First-principles data

Compound	System	Theory	Remark	Preferred charge state for a Fermi level at the valence band top of amorphous Si3N4 [e]	Stable charge state at the CBM of amorphous Si3N4 [e]
interstitial Si atom in the vicinity of the SiO2/Si3N4 interface	2.3 Å into amorphous Si3N4 from interface 1, bonded to 2 N at charge +2 and to 1 N + 3 Si at charge -2	r2SCAN	one site in one model; shallow levels aren't counted; includes a wider rearrangement of the stack; its rebonding leaves an atom further out short of a bond; the defect moves or rebonds away from this site	2	-2